optB88-vdW//r²SCAN+rVV10 gives MoO2Cl2 adsorbed on a full inhibitor layer of pinacolborane (bound by HBpin + H* → BC6H12O2* + H2; 1.7 per nm²) on NH2/NH-terminated amorphous Si3N4 (4.3 NH2/nm², 4.3 NH/nm²) (1.16 nm² cell) (remark: not checked against measurements; one patch of a glass that a learned potential made; the slab has a lower form) a molecular ΔE_ads (negative for binding) of -0.88 eV.

rev-vdW-DF2//r²SCAN+rVV10 predicts that dichlorobis(cyclopentadienyl)hafnium adsorbed on a full inhibitor layer of aniline (bound by aniline → C6H6N* + ½ H2; 2.0 per nm²), less one molecule per cell, on bare W(110) surface (1.48 nm² cell) (remark: not checked against measurements) has a molecular ΔE_ads (negative for binding) of -1.38 eV.

r²SCAN+rVV10 gives Mo(CO)6 adsorbed on a full inhibitor layer of trimethoxy(propyl)silane (bound by Si(nPr)(OMe)3 + H* → SiC5H13O2* + CH4O; 2.8 per nm²), less one molecule per cell, on amorphous SiO2 with 4.1 OH per nm² (1.45 nm² cell) (remark: not checked against measurements; one patch of a glass that a learned potential made; the slab has a lower form) a molecular ΔE_ads (negative for binding) of -0.74 eV.

RPBE//r²SCAN+rVV10 gives hexanethiol adsorbed on clean (100) surface of TiN (1.16 nm² cell) (remark: not checked against measurements; crowded by its periodic images) a molecular ΔE_ads (negative for binding) of 0.32 eV.

r²SCAN+rVV10 predicts that bis(ethylcyclopentadienyl)ruthenium adsorbed on a full inhibitor layer of C6H6 (bound by C6H6 → C6H6*; 2.5 per nm²), less one molecule per cell, on bare Ru(0001) surface (1.57 nm² cell) (remark: not checked against measurements) has a molecular ΔE_ads (negative for binding) of -0.95 eV.

RPBE//r²SCAN+rVV10 gives (dimethylamino)trimethylsilane adsorbed on Mo(110), with half a layer of O in threefold hollows (2×1) (1.12 nm² cell) (remark: not checked against measurements) a molecular ΔE_ads (negative for binding) of 0.86 eV.

optB88-vdW//r²SCAN+rVV10 gives WCl5 adsorbed on a full inhibitor layer of aniline (bound by aniline + OH* → C6H6N* + H2O; 4.5 per nm²) on amorphous Al2O3 with 7.2 OH per nm² (1.11 nm² cell) (remark: not checked against measurements; one patch of a glass that a learned potential made; the slab has a lower form) a molecular ΔE_ads (negative for binding) of -0.59 eV.

r²SCAN+rVV10 predicts that MoCl5 adsorbed on a full inhibitor layer of aniline (bound by aniline → C6H6N* + H*; 1.7 per nm²), less one molecule per cell, on bare a-HfO2 (1.19 nm² cell) (remark: not checked against measurements; includes a rearrangement of the surface; one patch of a glass that a learned potential made; the reference layer relaxed to a lower form) has a molecular ΔE_ads (negative for binding) of -3.32 eV.

optB88-vdW//r²SCAN+rVV10 gives (cyclopentadienyl)tris(dimethylamido)hafnium adsorbed on a full inhibitor layer of 1,3-dimethylimidazol-2-ylidene (bound by IMe → C5H7N2* + ½ H2; 3.4 per nm²) on bare Cu(111) surface (1.48 nm² cell) (remark: not checked against measurements) a molecular ΔE_ads (negative for binding) of -1.02 eV.